Calculated properties

formula & system & method & remark & result \\
\hline
clean ruthenium (0001) surface & reaction Ru(tmm)(CO)3 → Ru(tmm)(CO)2* + CO* (Ru(tmm)(CO)3 = tricarbonyl(trimethylenemethane)ruthenium) at a full inhibitor layer of (dimethylamino)trimethylsilane (bound by SiMe3(NMe2) → SiC5H14N* + ½ H2; 1.9 per nm²), 1.57 nm² cell, gas at 10 Pa & transition-state theory on optB88-vdW//r²SCAN+rVV10 & not checked against measurements; from a constrained structure, not a true saddle; the inhibitors move aside, over an unknown barrier; the inhibitors turn to a higher form, which may not be needed; the top may be a constrained point on the way into the layer; with estimated vibrations & Arrhenius activation energy at 250 °C, relative to the adsorbed state 1.17 eV; log10[k(250 °C)/s⁻¹] for the adsorbed precursor state reacting 0.8 \\
amorphous SiO$_{2}$ with 4.1×10¹⁴ OH/cm² & reaction O-H* + SiH2I2 → O-SiH2I* + HI at a full inhibitor layer of (dimethylamino)trimethylsilane (bound by SiMe3(NMe2) + H* → SiC3H9* + C2H7N; 2.8 per nm²), 1.45 nm² cell, gas at 10 Pa & transition-state theory on r²SCAN+rVV10 & not checked against measurements; one patch of a glass that a learned potential made; the slab has a lower form; with estimated vibrations & Arrhenius activation energy at 400 °C, relative to the adsorbed state 1.51 eV; log10 of the first-order pre-exponential factor for reaction of the adsorbed species in s⁻¹ at 400 °C 12.0; log10[k(400 °C)/s⁻¹] for the adsorbed precursor state reacting 0.7; log k$_{b}$ (base 10, backward reaction, s⁻¹) at 400 °C 0.2; log10 of the reaction probability at 400 °C -14.1 \\
Co native oxide surface model: wurtzite CoO(0001), 5.7 OH/nm², all bridging & reaction [C2H5O]* + Ru(tmm)(CO)3 → [C2H5O]Ru(tmm)(CO)2* + CO (Ru(tmm)(CO)3 = tricarbonyl(trimethylenemethane)ruthenium) at a full inhibitor layer of ethanol (bound by EtOH + OH* → C2H5O* + H2O; 5.7 per nm²), 1.40 nm² cell, gas at 10 Pa & transition-state theory on HSE06-D3(BJ)//r²SCAN+rVV10 & not checked against measurements; from a constrained structure, not a true saddle; with estimated vibrations & Arrhenius activation energy at 250 °C, relative to the adsorbed state 5.01 eV; log10[k(250 °C)/s⁻¹] for the adsorbed precursor state reacting -35.2; log10 of the reaction probability at 250 °C -50.3 \\
pristine (100) surface of TiN & reaction Co(iPr-amd)2 → C16H33CoN4* + H* (by C-H scission, with the H going to the surface's N; Co(iPr-amd)2 = bis(N,N'-diisopropylacetamidinato)cobalt), 1.78 nm² cell, gas at 10 Pa & transition-state theory on r²SCAN+rVV10 & this method missed its lab check on sticking probabilities; the adsorbed molecule has a nearly broken bond & Arrhenius activation energy at 250 °C, relative to the adsorbed state 1.24 eV; log10 of the first-order pre-exponential factor for reaction of the adsorbed species in s⁻¹ at 250 °C 11.4; log10[k(250 °C)/s⁻¹] for the adsorbed precursor state reacting -0.5; log10 of the forward rate per site in s⁻¹ at 250 °C, ignoring the reverse reaction -0.7 \\
Mo(110)-(2×1)-O (0.5 ML, threefold hollow sites) & reaction Ru(tmm)(CO)3 → Ru(tmm)(CO)2* + CO* (Ru(tmm)(CO)3 = tricarbonyl(trimethylenemethane)ruthenium) at a full inhibitor layer of butanethiol (bound by BuSH → C4H9S* + ½ H2; 5.0 per nm²), 1.82 nm² cell, gas at 10 Pa & transition-state theory on rev-vdW-DF2//r²SCAN+rVV10 & not checked against measurements; a higher saddle may lie on the way; with estimated vibrations & Arrhenius activation energy at 250 °C, relative to the adsorbed state 3.33 eV; log10[k(250 °C)/s⁻¹] for the adsorbed precursor state reacting -19.7; log k$_{b}$ (base 10, backward reaction, s⁻¹) at 250 °C -3.1; log10 of the reaction probability at 250 °C -33.8 \\
amorphous HfO$_{2}$ with 6.7×10¹⁴ OH/cm² & reaction O-H* + MoCp2H2 → O-MoH(C5H5)2* + H2 (MoCp2H2 = bis(cyclopentadienyl)dihydridomolybdenum), 1.19 nm² cell, gas at 10 Pa & transition-state theory on rev-vdW-DF2//r²SCAN+rVV10 & this method missed its lab check on sticking probabilities; one patch of a glass that a learned potential made; with estimated vibrations & Arrhenius activation energy at 250 °C, relative to the adsorbed state 1.96 eV; log10[k(250 °C)/s⁻¹] for the adsorbed precursor state reacting -5.4; log k$_{b}$ (base 10, backward reaction, s⁻¹) at 250 °C 3.4; log10 of the reaction probability at 250 °C -13.3 \\
clean tungsten (110) surface & reaction [C2H5O]* + MoF6 → F* + [C2H5O]MoF5* at a full inhibitor layer of ethanol (bound by EtOH → C2H5O* + ½ H2; 6.7 per nm²), less one molecule per cell,, 1.48 nm² cell, gas at 10 Pa & transition-state theory on optB88-vdW//r²SCAN+rVV10 & not checked against measurements; each molecule is taken to wait as the bound ion; from a constrained structure, not a true saddle; other bonds change too; the adsorbed precursor is ionized, so this holds only at about one per cell; the reference layer relaxed to a lower form; the top is only an upper limit; the top may be a constrained point on the way into the layer; with estimated vibrations & Arrhenius activation energy at 400 °C, relative to the adsorbed state 1.08 eV; log10[k(400 °C)/s⁻¹] for the adsorbed precursor state reacting 4.2 \\
clean copper (111) surface & reaction Hf(OiPr)4 → C12H27HfO4* + H* (by C-H scission; Hf(OiPr)4 = tetraisopropoxohafnium) at a full inhibitor layer of acetic acid (bound by AcOH → C2H3O2* + ½ H2; 6.7 per nm²), 1.48 nm² cell, gas at 10 Pa & transition-state theory on optB88-vdW//r²SCAN+rVV10 & not checked against measurements; the inhibitors move aside, over an unknown barrier; with estimated vibrations & Arrhenius activation energy at 250 °C, relative to the adsorbed state 2.74 eV; log10[k(250 °C)/s⁻¹] for the adsorbed precursor state reacting -13.9; log10 of the reaction probability at 250 °C -24.6 \\
2×1 reconstruction of Si(100) with one NH$_{2}$ and one H coadsorbed on each dimer and NH$_{2}$ at the same end of every dimer in a row & reaction N-H* + MoO2Cl2 → N-MoO2Cl* + HCl, 1.18 nm² cell, gas at 10 Pa & transition-state theory on rev-vdW-DF2//r²SCAN+rVV10 & this method missed its lab check on sticking probabilities & Arrhenius activation energy at 250 °C, relative to the adsorbed state 0.38 eV; log10[k(250 °C)/s⁻¹] for the adsorbed precursor state reacting 9.2; log10 of the reaction probability at 250 °C -1.4 \\
amorphous Si3N4 with 4.3 NH2 and 4.3 NH per nm², carrying the product of N-H* + Ru(dmpd)2 → N-Ru(dmpd)* + Hdmpd & reaction Ru(dmpd)* + H2 → RuH* + Hdmpd, 1.16 nm² cell, gas at 10 Pa & transition-state theory on rev-vdW-DF2//r²SCAN+rVV10 & not checked against measurements; a spin crossing wasn't calculated; its edge-sharing tetrahedra may be unusually reactive; one patch of a glass that a learned potential made; the precursor's own reaction is doubtful; the saddle covers only part of the step; the slab has a lower form & Arrhenius activation energy at 250 °C, relative to the adsorbed state 0.53 eV; log10[k(250 °C)/s⁻¹] for the adsorbed precursor state reacting 8.5; log k$_{b}$ (base 10, backward reaction, s⁻¹) at 250 °C 11.9; log10 of the forward rate per site in s⁻¹ at 250 °C, ignoring the reverse reaction -1.9 \\
disordered RuO2 layer on Ru(0001), with 3.8 OH per nm² (a model of ruthenium's native oxide) & reaction C6H6N* + H2O → aniline + OH* at a full inhibitor layer of aniline (bound by aniline + OH* → C6H6N* + H2O; 3.8 per nm²), 1.57 nm² cell, gas at 10 Pa & transition-state theory on r²SCAN+rVV10 & this method missed its lab check on layers' densities and losses; a higher saddle may lie on the way; its electronic state is in doubt; one patch of a glass that a learned potential made & Arrhenius activation energy at 250 °C, relative to the adsorbed state 1.09 eV; log10 of the first-order pre-exponential factor for reaction of the adsorbed species in s⁻¹ at 250 °C 12.5; log10[k(250 °C)/s⁻¹] for the adsorbed precursor state reacting 1.9 \\